Calculated properties

ZnO (P63mc) with Mo on 2.08% of the Zn sites (8.8×10²⁰ cm⁻³), periodic array of neutral dopants, at the undoped r2SCAN lattice, no spin-orbit coupling; r2SCAN (remark: not checked against measurements); mean energy of the second-lowest minority-spin Mo d level in the conduction band (above the valence band edge): 3.22 eV; bottom of the second-lowest minority-spin Mo d level in the conduction band (above the valence band edge): 3.19 eV; top of the second-lowest minority-spin Mo d level in the conduction band (above the valence band edge): 3.49 eV; filling of the second-lowest minority-spin Mo d level in the conduction band: 0.0 %; share on Mo of the second-lowest minority-spin Mo d level in the conduction band: 71 %